DFT results

With r2SCAN, we obtain for the (102) facet of Bi4O4Se3 (No. 38) a surface energy of 0.42 J/m2.
Calculations on the (11-21) surface of CsK2 (P63/mmc) with r²SCAN+rVV10 yield a surface energy of 0.13 J/m2.
With r²SCAN+rVV10, we obtain for the (310) surface of Sc3PbC (Pm-3m) a surface energy of 1.80 J/m2.
Calculations on the (10-1) facet of Zn12Ge5SiO24 (No. 1) with r2SCAN yield a surface energy of 1.11 J/m2.